{"compound": "GeC3", "space_group": "P-4m2", "system": "neutral carbon vacancy (VC) (next to 2 C), 32-atom supercell, C-rich conditions", "method": "PBE", "remark": "doubtful", "ΔE_f [eV]": -0.71}
{"compound": "CoCuSn(11-20) slab", "space_group": "P63/mmc", "system": "t_film = 8.5 Å", "method": "PBE", "work function φ [eV]": 4.41}
{"compound": "Pb6S5Se", "space_group": "P-3m1", "method": "PBEsol", "formation enthalpy [eV/atom]": -0.55}
{"compound": "V2NbC3", "space_group": "P-3m1", "system": "tungsten incorporated on the vanadium sublattice (W_V), doped with 25% tungsten", "method": "TPSS", "density of electronic states g(E) within roughly 0.4 eV on either side of the Fermi level [states/eV per atom]": 0.486}
{"compound": "Zn3SO2(110) slab", "space_group": "Cmc21", "system": "t_film = 15.5 Å", "method": "PBE0@PBE", "electron affinity [eV]": 4.25}
{"compound": "ScGaO3", "space_group": "R3c", "method": "PBEsol", "formation energy referenced to the R-3c phases of Sc2O3 and Ga2O3 [meV per atom]": 29.24}
{"compound": "TiMoTe3Se", "system": "atomically thin sheet", "method": "LDA", "work function φ [eV]": 5.06}
{"compound": "CdSb", "space_group": "Pbca", "system": "(001) surface, 4.4 Å film", "method": "PBE", "mean nearest-neighbor separation [angstrom]": 2.775, "separation of the film's two opposite outermost atomic planes [angstrom]": 2.308, "shortest interatomic contact [angstrom]": 2.775}
{"compound": "Hg7SeSTe5", "space_group": "Cm", "method": "WC", "remark": "doubtful: it includes the strain energy of another functional's geometry", "formation enthalpy [eV/atom]": -0.12}
{"compound": "ZrTiO4", "space_group": "Cm", "method": "PBEsol", "cell parameter a [angstrom]": 12.66, "lattice parameter b [angstrom]": 3.894, "c [angstrom]": 9.007, "conventional-cell β [degrees]": 134.5}
{"compound": "Sb4Te3Se3(010) slab", "space_group": "Cm", "system": "t_film = 4.1 Å", "method": "LDA", "electron affinity [eV]": 3.81}
{"compound": "AlInGa2Sb4", "space_group": "Pm", "method": "PET-MAD-S 1.6 (machine-learned potential)", "formation enthalpy [eV/atom]": -0.22}
{"compound": "Bi2O2S(101) slab", "space_group": "I4/mmm", "system": "t_film = 10.9 Å", "method": "r2SCAN+D3(BJ)", "remark": "doubtful: it includes the strain energy of another functional's geometry", "surface formation energy [J m-2]": 0.62}
{"compound": "TaTi3Si3Ge", "space_group": "Pmm2", "system": "zirconium incorporated on the titanium sublattice (ZrTi) (site 2 of 3), 16.7% Zr-doped, at a (001) biaxial strain of -1.2% (ordered structure's axes)", "method": "LDA", "density of electronic states g(E) within roughly 0.4 eV on either side of the Fermi level [states/eV per atom]": 0.559}
{"compound": "GeCrTe3", "system": "Ga substituting for Cr in a sheet, 1 in 6", "method": "HSE06", "electron affinity [eV]": 4.34}
{"compound": "SnGeO4", "space_group": "P-421m", "system": "(100) surface, 9.2 Å film", "method": "HSE06@PBE", "calculated direct band gap [eV]": 3.340}
{"compound": "Fe2P-type Pd2Ge(10-10) slab", "system": "t_film = 5.8 Å", "method": "PET-MAD-S 1.6 (machine-learned potential)", "surface formation energy [J m-2]": 1.41}
{"compound": "Cs2SnPbI6", "space_group": "Pmn21", "method": "r²SCAN", "remark": "doubtful: it includes the strain energy of another functional's geometry", "formation energy referenced to the Pnma phases of CsPbI3 and CsSnI3 [meV per atom]": 0.078}
{"compound": "tetragonal WSi2", "expt.": "a = 3.218, c = 7.9 Å (tetragonal)", "method": "PBE", "cell parameter a [angstrom]": 3.228, "c [angstrom]": 7.863}
{"compound": "GaAlAsP", "space_group": "Cm", "method": "r²SCAN", "formation enthalpy [eV/atom]": -0.59}
{"compound": "LiMgN(001) slab", "space_group": "Pnma", "system": "t_film = 12.5 Å", "method": "PBE", "IP [eV]": 2.83}
{"compound": "HfGeSnSiO8", "space_group": "I-4m2", "method": "HSE06", "calculated band gap E_g [eV]": 2.55}
{"compound": "LiLaTiO4(100) slab", "space_group": "P4/nmm", "system": "t_film = 5.6 Å", "method": "r²SCAN", "surface formation energy [J m-2]": 1.12}
{"compound": "LiPd", "system": "thin (11-20)-oriented layer, approximately 10 Å thick, with Cd on the outermost Li sites", "method": "PBE", "calculated band gap E_g [eV]": 0.00}